crystal & symmetry & functional & result & lab value \\
\hline
FrBaF3 & R3c & r²SCAN & volume 25.4 Å³ per atom & - \\
arsenopyrite-type FeAsSe & - & PBEsol+U & calculated E$_{g}$^dir 0.851 eV & band gap = 0.6 eV (arsenopyrite type, ceramic, thermal gap, from data at 600-900 K, resistivity versus temperature) \\